DFT results

Calculations on Cu_Ni in nickel disilicide [Fm-3m] with r2SCAN + defect scattering theory (remark: not checked against measurements; the real crystal may never be dilute in its defects) yield a residual resistivity increase per at.% of defects, dilute limit of 1.31 μΩ cm per at.%.
Calculations on Mn_i in cobalt disilicide [Fm-3m] with r2SCAN + defect scattering theory (remark: not checked against measurements; the functionals differ widely) yield a residual resistivity increase per at.% of defects, dilute limit of 7.35 μΩ cm per at.%.
With r2SCAN + defect scattering theory, we obtain for Co_Rh in rhodium [Fm-3m] (remark: the functionals differ widely) a residual resistivity increase per at.% of defects, dilute limit of 1.73 μΩ cm per at.%.
With PBEsol + defect scattering theory, we obtain for Pd_Al in aluminum [Fm-3m] a residual resistivity increase per at.% of defects, dilute limit of 2.25 μΩ cm per at.%.
With LAK + defect scattering theory, we obtain for Ni on Si's site in Ni2Si [Pnma] (remark: not checked against measurements) a Δρ0,avg/c in the dilute limit of 19.3 μΩ cm per at.%.
With LAK + defect scattering theory, we obtain for In_Ta in tantalum [Im-3m] a residual resistivity increase per at.% of defects, dilute limit of 7.43 μΩ cm per at.%.
With RPBE + defect scattering theory, we obtain for O_i in scandium monosilicide [Cmcm] (remark: not checked against measurements) a Δρ0,avg/c in the dilute limit of 27.7 μΩ cm per at.%.
With PBEsol + defect scattering theory, we obtain for Va_Al in ScAl [Pm-3m] (remark: not checked against measurements) a residual resistivity increase per at.% of defects, dilute limit of 11.3 μΩ cm per at.%.
Calculations on off-center Si on the Y site in yttrium monosilicide [Cmcm] with LAK + defect scattering theory (remark: not checked against measurements) yield a Δρ0,avg/c in the dilute limit of 48.8 μΩ cm per at.%.
Calculations on Nb_Si in titanium disilicide [Fddd] (with a the shortest axis and c the longest) with LAK + defect scattering theory (remark: not checked against measurements) yield a Δρ0,avg/c in the dilute limit of 29.1 μΩ cm per at.%.
With RPBE + defect scattering theory, we obtain for Al_Ni in Ni2Al3 [P-3m1] (remark: not checked against measurements) a Δρ0,avg/c in the dilute limit of 6.55 μΩ cm per at.%.
Calculations on Va_Cu in copper dialuminide [I4/mcm] with PBEsol + defect scattering theory (remark: not checked against measurements) yield a Δρ0,avg/c in the dilute limit of 2.18 μΩ cm per at.%.